DFT results

Crystal	Symmetry	Case	Functional	Remark	Result
AlPtW$_{6}$	Pm$\bar{3}$, #200	-	PET-OMAD-S (machine-learned potential)	-	formation energy -0.1 eV/atom
InSc$_{2}$	P6$_{3}$/mmc, #194	-2.4% (10$\bar{1}$0) biaxial strain	r²SCAN	-	density of states within about 0.2 eV of the Fermi level 1.253 states/eV per atom; energy relative to the unstrained cell 11.25 meV/atom; mean in-plane stress, positive in tension -3.389 GPa
Na3V6N11	P4bm	+3.6% biaxial strain in the (100) plane	r²SCAN	-	hole mass (harmonic mean over directions) 1.816 m_e; energy relative to the unstrained cell 11.55 meV/atom; mean in-plane stress, positive in tension 3.773 GPa
Co$_{3}$La$_{2}$	Cmce, #64	+2% (001) biaxial strain	GGA-PBE	-	calculated band gap 0.0 eV
AgAl$_{6}$Cu$_{2}$	P2/m, #10	-	MS2	-	calculated band gap 0.0 eV
Cu$_{2}$GaIr	Fm$\bar{3}$m, #225	under an applied pressure of 10 GPa	GGA-PBEsol	-	density of states within about 0.2 eV of the Fermi level 0.428 states/eV per atom; mean Fermi velocity 7.051 10⁵ m/s
In7As6Sb	I-4m2	-	GFN1-xTB (tight binding)	-	lowest optical phonon at the zone centre (negative if imaginary) -28.06 cm⁻¹
Ge3C	P3m1	-	RPBE	doubtful: it includes the strain energy of another functional's geometry	formation energy 0.6 eV/atom